Calculated properties

Zr2I5F in Amm2 | DFT (LDA) | formation energy per atom: -1.76 eV atom⁻¹
Bi3SbTe6 in R3m, No. 160 | rev-vdW-DF2 | calculated minimum direct band gap: 0.182 eV
ordered Hg0.5Cd0.5S0.5Te0.5 in R3m, No. 160, +2% biaxial strain in the (0001) plane | SG4 (remark: without LO-TO splitting) | top zone-centre optical mode: 255 cm-1
Ti6Pb2O in P-3m1 | DFT (r2SCAN) (remark: doubtful: it includes the strain energy of another functional's geometry) | formation energy per atom: -0.77 eV atom⁻¹